First-principles data

## α-cristobalite SiO$_2$(101) surface with 4.9 OCH$_3$ groups per nm², reaction OMe* + aniline → NHPh* + MeOH, cell footprint 1.63 nm²
r2SCAN+rVV10 results
Bader partial charge on the reacting Si atom in the transition-state structure: 3.32 e
Bader partial charge on the reacting O atom in the transition-state structure: -1.27 e
Bader partial charge on the reacting N atom in the transition-state structure: -1.47 e
Bader partial charge on the reacting H atom in the transition-state structure: 0.55 e